At the r2SCAN+rVV10 level, RuO4 adsorbed on a full inhibitor layer of CF3COOH (bound by CF3COOH + NH2* → C2O2F3* + NH3; 3.4 per nm²) on non-crystalline Si$_3$N$_4$ with 4.3 surface NH$_2$ and 4.3 surface NH per square nanometer (supercell area of 1.16 nm²) (remark: one patch of a glass that a learned potential made; the slab has a lower form) shows a minimum interatomic distance between O of the adsorbed molecule and H of the substrate surface of 2.17 Å, an elevation of the precursor's Ru above the highest non-hydrogen atom of the undisturbed layer of -1.5 Å and a total Bader charge of the adsorbed molecule of -0.04 e. At the r2SCAN+rVV10 level, Mo(CO)6 adsorbed on amorphous WO3 with 4.1 OH per nm² (a model of tungsten's native oxide) (1.46 nm² cell) (remark: one patch of a glass that a learned potential made) shows a minimum interatomic distance between O of the adsorbed molecule and H of the substrate surface of 1.98 Å and a total Bader charge of the adsorbed molecule of 0.00 e.